AuInPd<sub>4</sub> [#12], at 9 gigapascals / PET-MAD-S 1.6 (machine-learned potential) (remark: without LO-TO splitting) / highest optical phonon frequency at Γ 218 cm^-1
Ga<sub>8</sub>NP<sub>7</sub> [#115] / DFT-PBEsol / average volume per atom 18.8 Å3/atom
BrCuO<sub>2</sub>Sr<sub>2</sub> [#166] / DFT-PBEsol (remark: without LO-TO splitting) / highest optical phonon frequency at Γ 649 cm^-1
CuAu2Zn [P4/mmm] / hybrid DFT (HSE06) / calculated band-gap energy 0.00 eV